Ba3FeSn2O9 in P-3m1, no. 164, Y replacing Ba (Y_Ba) (site 2 of 2), 1 in 9 | HISS | net spin moment of the cell 13 μB | largest spin moment on one atom 4.193 μB
kotulskite (palladium monotelluride), Na replacing Pd (Na_Pd), 1 in 16 | PET-OMat-S (machine-learned potential) | substitution energy -0.12 eV
La2AsSe(1 1 0) slab in P4/mmm, no. 123, 12.1 Å film | r²SCAN | mean distance to the nearest neighbour 2.996 Å | distance between the film's outermost nuclei 9.342 Å | shortest distance between two atoms 2.918 Å
Cu2MnSiSe4 in I-42m, no. 121, neutral interstitial Li (Li_i), 32-atom cell, from the pure elements | vdW-DF2 (remark: doubtful: it includes the strain energy of another functional's geometry) | formation energy -0.32 eV